DFT results

NbS2Br2 (C2/m), sheet, 3 layers by LDA -> E_vac − E_CBM 4.3 eV
Ga₄InAs₅(010) surface (No. 8), slab thickness = 4.1 Å by BEEF-vdW -> E_vac − E_CBM 3.9 eV
Te2O3F2 (P-1), sheet, 1 layer by optB88-vdW -> E_vac − E_CBM 3.8 eV
MgPb3S2Se2 (R3m), (11-20) surface, 10.3 Å film by r²SCAN -> E_vac − E_CBM 3.8 eV
clinopyroxene FeCaGe₂O₆(001) surface, slab thickness = 5.2 Å by r²SCAN -> E_vac − E_CBM 3.7 eV
monoclinic ScSr₂SbO₆(010) surface, slab thickness = 5.7 Å by r2SCAN+rVV10 -> E_vac − E_CBM 2.2 eV
AlIn₄PAs₄(100) surface (No. 119), slab thickness = 6.3 Å by PBEsol -> E_vac − E_CBM 4.7 eV
MgSrH₄(010) surface (No. 36), slab thickness = 13.3 Å by PBEsol -> E_vac − E_CBM 2.3 eV
TiZr₂Se₆, two-dimensional structure by LDA -> E_vac − E_CBM 5.5 eV
CrCl₃, two-dimensional structure by PBEsol -> E_vac − E_CBM 4.7 eV
Hg₄CdTe₅(100) surface (No. 119), slab thickness = 4.6 Å by r²SCAN -> E_vac − E_CBM 3.7 eV
Al₂InP₂As(100) surface (No. 119), slab thickness = 8.0 Å by r²SCAN -> E_vac − E_CBM 4.1 eV